[r²SCAN] BeThSi in P63/mmc: γ_min for Γ-point modes with ω > 50 cm⁻¹ = 0.95, mode Grüneisen parameter of the highest-frequency zone-center phonon = 1.41, dω/dP of the highest-frequency Γ-point mode = 6.97 cm⁻¹ per GPa, highest zone-centre vibrational wavenumber excluding the longitudinal-optical (LO) shift = 569 cm^-1, pressure-induced shift rate of the highest-frequency Raman peak = 6.93 cm⁻¹ per GPa, B (hydrostatic compression) = 115 GPa
[HSE] La4InAl3N8 in P3121: V/N = 15.2 Å³/atom
[r²SCAN] CdPd2Ca in I4/mmm: ΔH_f = -0.58 eV/atom
[GGA-PBEsol] Rh3Mg2Sb (21-31) surface in R-3m: surface energy γ = 1.43 J/m^2
[r²SCAN+rVV10] Sr2BaCs in Fm-3m: ΔH_f = 0.18 eV/atom
[r²SCAN+rVV10] AgBi3 in R-3m, (01-12) surface (remark: perhaps lowered by a distortion): surface energy γ = 0.60 J/m^2
[HSE] ordered Ga2Te1.75Se1.25 in P1: calculated E_gap = 2.03 eV
[r²SCAN0] TaScO4 in C2/m: high-frequency dielectric constant ε_∞ = 3.63, frequency of the lowest Γ-point optical mode = 74 cm^-1, ω_max(Γ) with LO–TO splitting = 1037 cm^-1
[r²SCAN] CaLaVMoO6 in P21: max. atomic moment = 1.25 μB, magnetization = 0.00 T, lowest energy among non-FM spin configurations, referenced to FM = -68 meV per magnetic atom
[Boltzmann equation in r²SCAN] Y2O3 in R-3c, temperature: 300: r2SCAN BTE lattice thermal conductivity at 300 K, averaged over x, y and z = 13.36 W/mK, lattice thermal conductivity along the least conductive direction at 300 K (r2SCAN) = 12.6 W/mK, ratio of maximum to minimum directional lattice thermal conductivity at 300 K from the Boltzmann transport equation with the r2SCAN functional = 1.09, mean relative phonon linewidth at 300 K (BTE, r2SCAN) = 1.60 %, ratio of coherence conductivity κ_c to total lattice thermal conductivity κ_L at 300 K (BTE with the r2SCAN functional) = 2.00 % [expt.: Y2O3 (cubic, Ia-3): thermal conductivity = 14 W/(m K) (polycrystal, 300 K)]
[r²SCAN] Hf5Sc2N8 in Immm: ΔH_f = -1.94 eV/atom
[r²SCAN+U] MoNaO2 in R-3m: minimum zone-centre optical phonon frequency over the two magnetic orderings = 170 cm^-1, spin-phonon shift Δω_s-ph at q = 0 = 28 cm^-1
[Meep, on r²SCAN] Mn19Co4S14 in P-4m2, gap: HSE06: mask ΔBF between two pitches = 7.0 nm, contrast for dense lines and spaces on the mask = 99.8 %
[r²SCAN+rVV10] SnZrCdS4 (1 0 0) surface in Imma: surface energy γ = 0.34 J/m^2
[r²SCAN+U] FeZnO2 in P42/mmc: max. atomic moment = 3.47 μB, magnetization = 0.00 T, lowest energy among non-FM spin configurations, referenced to FM = -30 meV per magnetic atom
[r²SCAN+U] CrScTeO6 in P-31c: modulus of rigidity (G) = 97 GPa, Young's modulus = 246 GPa
[r²SCAN] Nb6C5N in C2/m, (131) surface: surface energy γ = 1.54 J/m^2
[the Bethe-Salpeter equation for an X-ray absorption spectrum (on r²SCAN's bands)] (NO)(CO2)(BF4) in P-1: N K-edge XANES first-peak cross section (BSE) = 16.46 Mb
[r²SCAN] MoRe4N3 in P63/mmc: V/N = 11.0 Å³/atom
[r²SCAN, harmonic] Al6HgBa4O14 in I-42m, element: Hg: lowest optical phonon frequency ω_opt(Γ) in r2SCAN (< 0 if imaginary) = 35 cm^-1, highest Γ-point phonon frequency without LO-TO splitting (r2SCAN) = 933 cm^-1, ω_min at cell-doubling q-points (r2SCAN, negative if imaginary) = -21 cm^-1, r2SCAN most negative phonon frequency (0 if no imaginary modes) = -21 cm^-1, upper limit of the r2SCAN phonon spectrum = 944 cm^-1
[r²SCAN+rVV10] CdDyCsSe3 in Cmcm (remark: 4f levels left out): calculated E_gap = 2.63 eV [expt.: band gap = 2.57 eV (single crystal, (010) face)]
[r²SCAN] Al2S3 in R-3c: V/N = 17.2 Å³/atom
[HSE] YB3O6 in R3: calculated E_gap = 6.79 eV
[r²SCAN+U] NiMg15O16 in R-3m: bulk modulus K = 170 GPa
[r²SCAN] BiO2 in F-43m: ΔH_f = -0.99 eV/atom
[r²SCAN+rVV10] Bi8PbSb4As3 in R3m: bulk modulus K = 38 GPa
[r²SCAN] CuNi6Co in P4/mmm: bulk modulus K = 213 GPa
[r²SCAN+rVV10] Zn3Ge2Te5 in R3m: V/N = 27.9 Å³/atom
[GGA-PBEsol] Al2CoNb5 in I4/mcm: modulus of rigidity (G) = 46 GPa, Young's modulus = 127 GPa
[HSE] Zn5SeS4 in I-4m2: calculated min. direct gap = 2.96 eV, calculated band-gap energy (incl. SOC) = 2.88 eV, D_calc = 4.31 g/cc, energy above the convex hull of competing phases = 6 meV per atom
[r²SCAN] VTi2C3 in Immm: D_calc = 5.22 g/cc, energy above the convex hull of competing phases = 22 meV per atom, energy of cohesion = 6.98 eV/atom, DOS at the Fermi level = 0.34 per eV per atom
[r²SCAN] SiC in Pnma, (100) surface: surface energy γ = 2.30 J/m^2 [expt.: SiC (hexagonal, P63mc): mean surface energy = 3 J/m²]